Calculated properties

With r2SCAN, we obtain for Th10Hf5TiO32 (space group P2, #3) a formation energy from the elements of -3.99 eV atom⁻¹. With r2SCAN, we obtain for K2ReCl2F4 (space group I4/mmm, #139) a largest local moment of 1.42 μB, a saturation magnetization of 0.00 T and an energy by which FM order is favored over the best competing order of -1 meV per magnetic atom. With r2SCAN+rVV10, we obtain for Co3Ga2 (space group P4/mmm, #123) a formation energy from the elements of -0.15 eV atom⁻¹. Calculations on Ca3Y7Co9RuC10 (space group P2, #3) with r2SCAN yield a largest local moment of 1.50 μB, a saturation magnetization of 0.00 T, a magnitude of the spin polarization at the Fermi level of 0.00 % and an energy by which FM order is favored over the best competing order of -47 meV per magnetic atom. With r2SCAN, we obtain for SrRu2Si (space group Pnma, #62) a largest local moment of 0.80 μB, a saturation magnetization of 0.00 T, a magnitude of the spin polarization at the Fermi level of 0.00 % and an energy by which FM order is favored over the best competing order of -6 meV per magnetic atom. With r2SCAN, we obtain for Sc2WN4 (space group Pnma, #62) an atomic volume of 13.1 Å³ per atom. Calculations on Ba3SrCu2Se4 (space group P-1, #2) with r2SCAN yield a formation energy from the elements of -1.85 eV atom⁻¹. Calculations on BiGaO3 (space group Cmc2_1, #36) with r2SCAN+rVV10 yield a magnetization M of 0.00 μB per atom. Calculations on Mg2MoCr3C2 (space group P6_3/mmc, #194) with r2SCAN yield a magnetization M of 0.00 μB per atom. With r2SCAN, we obtain for TiGe2N4 (space group I-42d, #122) a magnetization M of 0.00 μB per atom. Calculations on RbCo3Ru4O12 (space group Im-3, #204) with r2SCAN yield a formation energy from the elements of -1.20 eV atom⁻¹. With r2SCAN+rVV10, we obtain for Sr2CdAs2 (space group Cmc2_1, #36) a bulk modulus B_0 of 45 GPa. With r2SCANh, we obtain for Mg3W2H18 (space group P-3, #147) an energy required to liberate one H2 molecule of 0.17 eV per molecule and a first-stage gravimetric H2 release capacity of 2.64 %. With r2SCAN+rVV10, we obtain for MgAg4Bi2 (space group C2/c, #15) a density of 9.30 g/cm3, an energy relative to competing phases of 34 meV atom⁻¹, a cohesive energy of 2.84 eV atom⁻¹ and a Fermi-level density of states of 0.26 per eV per atom. With r2SCAN+rVV10, we obtain for CuPCl (space group C2/m, #12) a magnetization M of 0.00 μB per atom. Calculations on NiMnS2 (space group Pmma, #51) with r2SCAN+rVV10 yield a formation energy from the elements of -0.78 eV atom⁻¹. With r2SCAN, we obtain for Ca3ScAlSb4 (space group Pnma, #62) an atomic volume of 29.2 Å³ per atom. Calculations on Cr3SiTe4 (space group P6/mmm, #191) (no spin) with r2SCAN yield an atomic volume of 26.6 Å³ per atom. With r2SCAN, we obtain for Ti2W13Fe (space group R-3m, #166) a largest local moment of 2.44 μB, a saturation magnetization of 0.08 T, a magnitude of the spin polarization at the Fermi level of 40 % and an energy by which FM order is favored over the best competing order of 6 meV per magnetic atom. With r2SCAN, we obtain for Mg3NiMo4N8 (space group P6_3/mmc, #194) a density of 6.79 g/cm3, an energy relative to competing phases of 10 meV atom⁻¹ and a cohesive energy of 5.29 eV atom⁻¹. With r2SCAN+U+rVV10, we obtain for TiSO4 (space group P1, #1) a density of 2.64 g/cm3 and an energy relative to competing phases of 86 meV atom⁻¹. Calculations on YZn3GaBi4 (space group P1, #1) with r2SCAN+rVV10 yield a formation energy from the elements of -0.23 eV atom⁻¹. With r2SCAN, we obtain for the (120) surface plane of HgZn3S4 (space group Pmn2_1, #31) a surface energy per unit area of 0.39 J m⁻². With r2SCAN+rVV10, we obtain for Cu2HgRuSe4 (space group P2_1, #4) a density of 8.04 g/cm3, an energy relative to competing phases of 72 meV atom⁻¹, a cohesive energy of 3.57 eV atom⁻¹ and a Fermi-level density of states of 0.03 per eV per atom.